Calculated properties

Compound; Case; Functional; Remark; Result
protolytic elimination of HI from Ta(OH)I4 + H2O to form Ta(OH)2I3 in the gas phase; -; ωB97M-V//ωB97X-D3(BJ); this method missed its lab check on transition metals' reaction enthalpies; "enthalpy of reaction at 298 K -36.5 kJ mol⁻¹; ΔG of reaction at 100 °C and 1 bar -34.0 kJ mol⁻¹; ΔG of reaction at 200 °C and 1 bar -34.2 kJ mol⁻¹; ΔG of reaction at 300 °C and 1 bar -34.5 kJ mol⁻¹; ΔG of reaction at 400 °C and 1 bar -35.1 kJ mol⁻¹"
the gas-phase protolysis Mo(NH2)3Cl2 + NH3 → Mo(NH2)4Cl + HCl; -; ωB97M-V//ωB97X-D3(BJ); this method missed its lab check on transition metals' reaction enthalpies; "enthalpy of reaction at 298 K 73.7 kJ mol⁻¹; ΔG of reaction at 100 °C and 1 bar 68.5 kJ mol⁻¹; ΔG of reaction at 200 °C and 1 bar 66.8 kJ mol⁻¹; ΔG of reaction at 300 °C and 1 bar 64.8 kJ mol⁻¹; ΔG of reaction at 400 °C and 1 bar 62.5 kJ mol⁻¹"
gas-phase ligand exchange Cu(P(CH3)3)(acac) + Al(CH3)3 → Cu(P(CH3)3)(CH3) + Al(acac)(CH3)2; acac: acetylacetonate; r²SCAN-D4//ωB97X-D3(BJ); not checked against measurements; enthalpy of reaction at 298 K -111.5 kJ mol⁻¹
protolytic elimination of HF from InF3 + PH3 to form In(PH2)F2 in the gas phase; -; CCSD(T)//ωB97X-D3(BJ); -; enthalpy of reaction at 298 K -34.9 kJ mol⁻¹
SnH3Cl + SiH4 → SnH4 + SiH3Cl (gas-phase ligand exchange); -; PW6B95-D3(BJ)//ωB97X-D3(BJ); not checked against measurements; enthalpy of reaction at 298 K -1.0 kJ mol⁻¹
protolytic elimination of CH4 from Si(CH3)4 + CH3CH2OH to form Si(CH3)3(OCH2CH3) in the gas phase; -; r²SCAN-D4//ωB97X-D3(BJ); -; enthalpy of reaction at 298 K -111.9 kJ mol⁻¹
the gas-phase protolysis RhCl2F + HF → RhClF2 + HCl; -; PW6B95-D3(BJ)//ωB97X-D3(BJ); the same calculation in ωB97M-V missed its lab check on transition metals' reaction enthalpies; enthalpy of reaction at 298 K 55.1 kJ mol⁻¹
protolytic elimination of HF from W(NH2)2F4 + NH3 to form W(NH2)3F3 in the gas phase; -; ωB97M-V//ωB97X-D3(BJ); this method missed its lab check on transition metals' reaction enthalpies; "enthalpy of reaction at 298 K 46.8 kJ mol⁻¹; ΔG of reaction at 100 °C and 1 bar 53.3 kJ mol⁻¹; ΔG of reaction at 200 °C and 1 bar 54.6 kJ mol⁻¹; ΔG of reaction at 300 °C and 1 bar 55.7 kJ mol⁻¹; ΔG of reaction at 400 °C and 1 bar 56.6 kJ mol⁻¹"
protolytic elimination of HCl from MoCl5 + HBr to form MoBrCl4 in the gas phase; -; PW6B95-D3(BJ)//ωB97X-D3(BJ); the same calculation in ωB97M-V missed its lab check on transition metals' reaction enthalpies; enthalpy of reaction at 298 K -9.3 kJ mol⁻¹
gas-phase protolysis Co(EtCp)2 + HCOOH → Co(EtCp)(HCOO) + EtCpH; EtCpH: 1-ethylcyclopentadiene; r²SCAN-D4//ωB97X-D3(BJ); "the same calculation in ωB97M-V missed its lab check on transition metals' reaction enthalpies; a ground state's spin is unsure"; enthalpy of reaction at 298 K 65.5 kJ mol⁻¹
protolytic elimination of CH4 from In(CH3)2I + HI to form In(CH3)I2 in the gas phase; -; PBE0-D3(BJ)//ωB97X-D3(BJ); -; enthalpy of reaction at 298 K -161.0 kJ mol⁻¹
gas-phase abstraction TiCpCl3 + GeH3 → TiCpCl2 + GeH3Cl; -; PBE0-D3(BJ)//ωB97X-D3(BJ); the same calculation in ωB97M-V missed its lab check on transition metals' reaction enthalpies; enthalpy of reaction at 298 K -63.3 kJ mol⁻¹